First-principles data

Formula; Space group; Case; Functional; Electron affinity [eV]
half-Heusler ScNiBi; F-43m; (100) surface, ending in half a plane of Ni over ScBi, from the bulk band edges; DFT-HSE06; 3.39
monoclinic YO(OH); P2₁/m; (001) surface, O termination above H, from the bulk band edges; DFT-r2SCAN; 0.09
(102)-oriented tetragonal ordered Mg₀.₅Hg₀.₂₅Zn₀.₂₅Se surface; I-42m; Mg₂HgZnSe₄ termination above Mg₂HgZnSe₄, from the bulk band edges; DFT-HSE06; 4.35
KNa2FeO3; Pnma; (001) surface, ending in 2 Na over O, from the bulk band edges; r²SCAN+U; 0.44
(100)-oriented monoclinic Tl₂CO₃ surface; C2/m; Tl termination above Tl and CO₃, from the bulk band edges; r²SCAN+rVV10; 2.35
(001)-oriented monoclinic YSc₂In₃Se₆ surface; C2/m; half a plane of In termination above 3 Se, from the bulk band edges; r²SCAN+rVV10; 3.26
(10-11)-oriented hexagonal ordered Ba₀.₅Sr₀.₅As surface; P-62m; half a plane of Sr termination above BaAs, from the bulk band edges; r²SCAN+rVV10; 2.38
(100)-oriented cubic NiCoCr₄S₈ surface; F-43m; Cr₂S₄ termination above Co, Cr₂S₄ and Ni, from the bulk band edges; DFT-HSE06; 5.40
(001)-oriented monoclinic Ba₂Gd(BO₃)₂Cl surface; P2₁/m; Ba termination above Cl, from the bulk band edges; DFT-r2SCAN; 0.10
(100)-oriented tetragonal Y₂Ge₂O₇ surface; -; O (out of YGeO₂) termination above half a plane of O, half a plane of O, YGeO (out of YGeO₂) and Y, from the bulk band edges; DFT-HSE06; 2.92
(010)-oriented monoclinic BaSc₄Si₅O₁₇ surface; P2₁/m; half a plane of O termination above ScO, from the bulk band edges; DFT-HSE06; 2.30
(10-12)-oriented trigonal BiRu₂O₆ surface; P-31m; O termination above Ru, from the bulk band edges; DFT-HSE06; 5.74
(100)-oriented tetragonal ordered BaHf₀.₁₂₅Ti₀.₈₇₅O₃ surface; I4mm; Ba₈O₈ termination above HfTi₇O₁₆, from the bulk band edges; DFT-HSE06; 0.38
Cs2KMoF6; Fm-3m; (100) surface, ending in half a plane of Cs over F, from the bulk band edges; DFT-HSE06; -0.80
(11-1)-oriented monoclinic CaCuP₄O₁₂ surface; C2/c; O (out of PO) termination above half a plane of P, 3 O, P (out of PO) and O, from the bulk band edges; DFT-r2SCAN; 7.03
(011)-oriented cuspidine-type La₄Ga₂O₉ surface; -; O termination above O and 2 Ga, from the bulk band edges; DFT-HSE06; 1.04
(10-12)-oriented hexagonal CaCuAs surface; P6₃/mmc; CuAs termination above 2 Ca, from the bulk band edges; DFT-HSE06; 2.75
C3H6N7NaO2; C2/c; (11-2) surface, ending in H (out of CH2NO2) over N (out of HN2), N, C (out of CN2), CN, 2 N (out of CN2), HN (out of HN2), CNO (out of CH2NO2), Na2H5 (out of Na2H6), CH2NO2, HN2, N, CN2, CN, CN, CN2, N, HN2, CH2NO2 and Na2H6, from the bulk band edges; r²SCAN+rVV10; 2.59
(110)-oriented monoclinic Ba₃In₂P₄ surface; C2/c; InP termination above Ba, from the bulk band edges; r²SCAN+rVV10; 2.26
(111)-oriented orthorhombic SrCu₂O₃ surface; Cmmm; O termination above Cu, from the bulk band edges; DFT-HSE06; 2.29
BaUO4; Pbcm; (010) surface, ending in half a plane of O over Ba, from the bulk band edges; DFT-HSE06; 1.75
(01-12)-oriented 3R-AgRhO₂ surface; -; O termination above AgRh, from the bulk band edges; DFT-r2SCAN; 4.11
RuSbS; P21/c; (010) surface, ending in SbS over Ru, from the bulk band edges; DFT-r2SCAN; 4.18
(010)-oriented monoclinic ordered SrSe₀.₂S₀.₈ surface; C2/m; Sr₅SeS₄ termination above Sr₅SeS₄, from the bulk band edges; r²SCAN+rVV10; 2.12
(10-11)-oriented rhombohedral SbI₃ surface; R-3; I termination above I and Sb, from the bulk band edges; DFT-HSE06; 3.76
Mg4MnO5; C2/m; (201) surface, ending in half a plane of O over Mg and O, from the bulk band edges; r²SCAN+U; 0.87
(10-10)-oriented trigonal LaInTeO₆ surface; P312; In termination above 2 O, from the bulk band edges; DFT-r2SCAN; 2.95
Cu2V2O7; P-1; (1-10) surface, ending in Cu2O over 3 O, from the bulk band edges; DFT-r2SCAN; 6.04
(001)-oriented monoclinic BaCaFeF₇ surface; P2/c; 3 F termination above Ba, from the bulk band edges; DFT-HSE06; 3.05
(102)-oriented tetragonal AgVF₆ surface; P4₂/mcm; F termination above F and F, from the bulk band edges; DFT-r2SCAN; 6.83
(001)-oriented monoclinic AgInAl₄Te₈ surface; C2; half a plane of Te termination above Al, Te, Te and InAl, from the bulk band edges; r²SCAN+rVV10; 4.34
(2-1-14)-oriented trigonal Cr₂S₃ surface; -; 3 S termination above 4 Cr, from the bulk band edges; DFT-HSE06; 4.80